First-principles data

We ran optB88-vdW//rev-vdW-DF2 on the reaction CNC(CH2)NC* → CH2CNC* + CN* on Ru(0001) (remark: the same calculation in rev-vdW-DF2 missed its lab check) and found that its E<sub>a</sub> from the adsorbed reactant is 1.07 eV.

We ran r2SCAN+rVV10//rev-vdW-DF2 on Cl–H bond scission in adsorbed HCl to give adatoms on carbon-precovered Mo(110) (5.3 C atoms/nm²) (lateral cell area: 1.12 nm²) (remark: the same calculation in rev-vdW-DF2 missed its lab check on clean surfaces' barriers; an adsorbed state may be short-lived; the layer has a lower arrangement that the search missed; the saddle is mainly another motion than the bond's breaking) and found that its E<sub>a</sub> from the adsorbed reactant is 0.05 eV.